Calculated properties

Formula & Symmetry & System & Functional & Remark & Result & expt. \\
\hline
silver(II) oxide & P4_2/mmc & (101) face, film thickness 8.3 Å & DFT (PBEsol) & - & D(E) averaged from about 0.2 eV below to about 0.2 eV above EF 0.594 states/eV per atom & - \\
galena (lead sulfide) & Fm-3m & - & PET-OMat-S (machine-learned potential) & - & formation energy per atom -0.6 eV per atom & formation enthalpy = -100.4 kJ/mol, or -0.5203 eV/atom (298 K) \\
BiSbSeTe2 & - & free-standing 2D crystal & DFT (LDA) & - & electron affinity 4.6 eV & - \\
BiSbSe3 & - & Bi-site Mn in a sheet, 25% Mn doping & HSEsol & - & computed largest energy gap near the Fermi level 0.895 eV; computed E_gap (HOMO-LUMO) 0.000 eV; net μ_spin per cell 4 Bohr magnetons; maximum atom-resolved spin moment 4.194 Bohr magnetons & - \\
LaYO3 & Cm & N substituting for O (next to 1 La and 2 Y), 11.1% N & DFT (PBE) & - & net μ_spin per cell 1 Bohr magnetons; maximum atom-resolved spin moment 0.485 Bohr magnetons & - \\
GeO & P4/nmm & sheet, 5 layers & DFT (LDA) & - & electron affinity 4.2 eV & - \\
titanium arsenide & P6_3/mmc & As-site P (site 2 of 2), substituted fraction x = 1/16 & DFT (PBE) & - & lattice parameter a 3.645 Å; lattice constant c 12.06 Å; average bond length at the dopant site (6 nearest neighbors) 2.563 Å; relative change in volume per atom -0.638 % & - \\
InAlN2 & P3m1 & neutral vacancy on the N sublattice (site 5 of 6), supercell of 36 atoms & DFT (PBE) & doubtful & net μ_spin per cell 0.118 Bohr magnetons; maximum atom-resolved spin moment 0.009 Bohr magnetons & - \\
2H-molybdenum diselenide & - & Mo-site Sb, substituted fraction x = 1/8 & DFT (PBE) & - & net μ_spin per cell 0.976 Bohr magnetons; maximum atom-resolved spin moment 0.232 Bohr magnetons & - \\
InN & F-43m & (110) surface, 5.4 Å film & DFT (LDA) & doubtful: it includes the strain energy of another functional's geometry & surface energy σ 1.6 J/m² & - \\
AlBN2 & P3m1 & (11-20) face, film thickness 10.0 Å & DFT (r2SCAN) & - & surface energy σ 1.1 J/m² & - \\
ScTaN2O & Cmmm & - & DFT (r2SCAN) & - & formation energy per atom -2.1 eV per atom & - \\
LaOBiS2 & P4/nmm & sheet, 2 layers & vdW-DF & - & electron affinity 4.5 eV & - \\
copper diselenite & P-1 & - & PBEsol+U & doubtful & computed largest energy gap near the Fermi level 1.465 eV & - \\
YCuZn2 & Fm-3m & - & DFT (PBE) & - & D(E) averaged from about 0.4 eV below to about 0.4 eV above EF 0.390 states/eV per atom; isotropic shear modulus μ (Hill approximation) 16.40 GPa; Young's modulus (Voigt–Reuss–Hill average) 45.94 GPa; largest normal-mode wavenumber at the simulation cell's Brillouin-zone center 209.4 cm-1; ħω_p (directional average) 4.542 eV; mean ρ0 × λ over crystal directions 14.73 10⁻¹⁶ Ω m² & - \\
1T-hafnium diselenide & - & free-standing 2D crystal, thickness of 2 layers & DFT (PBEsol) & - & average electron effective mass 0.31 m_0 & - \\
aluminum hydride & Pnnm & (010) face, film thickness 3.7 Å & DFT (PBEsol) & - & VBM depth below vacuum 6.1 eV & - \\
Ga8PAs7 & Cm & - & DFT (PBE) & - & hole conductivity effective mass (directional harmonic mean) 0.055 m_0 & - \\
damiaoite (PtIn2) & - & (110) face, film thickness 4.5 Å & DFT (PBEsol) & - & avg. NN distance rNN 2.725 Å; slab thickness d between the centres of the outermost atoms 2.450 Å; shortest nearest-neighbor distance 2.725 Å & - \\
TaNb2CN2 & Immm & (001) surface, 4.7 Å film & DFT (PBE) & - & vacuum work function 3.5 eV & - \\
Sn3MgO4 & Amm2 & sheet, 2 layers & PBE+D3(BJ) & - & avg. NN distance rNN 2.110 Å; separation of the outermost nuclei along the surface normal 7.135 Å; mean spacing of neighbouring layers 4.685 Å & - \\
Ta2SiGe & Imm2 & neutral vacancy on the Ta sublattice, supercell of 32 atoms & DFT (PBE) & - & mean outward relaxation of the nearest neighbours around the defect -0.077 Å; maximum atomic displacement in the host lattice 0.249 Å & - \\
Ti2HfSnS8 & C222 & - & DFT (PBEsol) & - & computed band-gap energy 0.3 eV & - \\
Hf2SSeTe2 & P3m1 & neutral vacancy on the S sublattice, supercell of 24 atoms & DFT (LDA) & - & D(E) averaged from about 0.4 eV below to about 0.4 eV above EF 0.366 states/eV per atom & - \\